DFT results

## Ni₄Co₃ in I4/mmm
r2SCAN-L results
remark: doubtful: it includes the strain energy of another functional's geometry
ΔHf: 0.00 eV/atom

## Zn₂HgCdMg₄Se₈ in Pm
DFT-PBEsol results
ΔHf: -0.85 eV/atom

## ordered Hg₀.₂₅Zn₀.₇₅Te in I4̄2m
PET-OMAD-S+D3(BJ) (machine-learned potential) results
ΔHf: -0.24 eV/atom

## Zn3Bi2 in P-3m1
hybrid DFT (HSE06) results
remark: doubtful: it includes the strain energy of another functional's geometry
ΔHf: 0.13 eV/atom

## CdAl₃La₄ in C2/m
DFT (r2SCAN) results
ΔHf: -0.44 eV/atom

## AlIn₂F₆ in C2/m
hybrid DFT (HSE06) results
remark: doubtful: it includes the strain energy of another functional's geometry
ΔHf: -2.80 eV/atom

## Al₄Ga₃In₃P₆Sb₄ in Cm
DFT (r2SCAN) results
ΔHf: -0.33 eV/atom

## CuYC in P4₂/mmc
DFT (r2SCAN) results
ΔHf: -0.32 eV/atom